Fe6MnPdB4 (Amm2, orthorhombic) was studied in PBEsol, where its energy of mixing from Fe3MnB2 and Fe3PdB2 in the Fmm2 structure equals -0.681 meV/atom, its Poisson's ratio (Hill average) equals 0.256, its longitudinal speed of sound in a polycrystal equals 7.030 km/s, its transverse speed of sound in a polycrystal equals 4.027 km/s and its elastic Debye temperature equals 638.9 K.